NiBi<sub>2</sub>F<sub>8</sub>, substitutional Sn on the Bi site in a sheet, 1/6 substitution by LDA+U (remark: not the ground state; doubtful) => ionization potential 6.8 eV
WMoS<sub>3</sub>Se (space group Pmn2<sub>1</sub>), 2D sheet, N = 3 layers by HSE06+D3 (remark: doubtful) => ionization potential 6.1 eV
Ag<sub>2</sub>SiTe<sub>3</sub>(010) (space group P2<sub>1</sub>/c), 7.3 Å thin film by optB88-vdW => ionization potential 5.2 eV
InSnI<sub>3</sub>(110) (space group C2/m), 12.9 Å thin film by r²SCAN => ionization potential 5.6 eV
Ba<sub>2</sub>MgAsSb(100) (space group Cmc2<sub>1</sub>), 7.1 Å thin film by GGA-PBEsol => ionization potential 3.4 eV
Hg<sub>3</sub>Zn<sub>2</sub>Te<sub>5</sub>(010) (space group Imm2), 11.2 Å thin film by GGA-PBEsol => ionization potential 4.9 eV
Sc2InN3 (space group C2/c), (010) surface, 14.4 Å film by r2SCAN+rVV10 => ionization potential 4.4 eV
Mo<sub>2</sub>Se<sub>3</sub>Te (space group C2/m), 2D sheet, N = 2 layers by r2SCAN+D3(BJ) => ionization potential 4.7 eV
LuMoO<sub>4</sub>Cl(010) (space group P-1), 11.9 Å thin film by r²SCAN => ionization potential 8.3 eV
Hf<sub>3</sub>Zr<sub>2</sub>S<sub>4</sub>Se<sub>6</sub> (space group Cm), 2D sheet, N = 2 layers by EV93 => ionization potential 5.5 eV
ZnHfN2 (space group I-42d), (110) surface, 9.9 Å film by r²SCAN => ionization potential 4.0 eV
Cs<sub>2</sub>CaCdI<sub>6</sub>, (10-10)-oriented film, ca. 7 Å thick by rev-vdW-DF2 => ionization potential 5.5 eV